First-principles data

compound	space group	functional	result
Ti3Rh6Sn2Ge	Immm	r2SCAN meta-GGA	mean distance from Ge to its 12 nearest neighbours 2.712 Å
orthorhombic TiVNi2Si2Ge2	No. 69	r2SCAN meta-GGA	mean distance from Ge to its 12 nearest neighbours 2.643 Å
monoclinic Co6Ga4SnGe3	No. 5	r2SCAN meta-GGA	mean distance from Ge to its 12 nearest neighbours 2.662 Å; mean distance from Sn to its 12 nearest neighbours 2.723 Å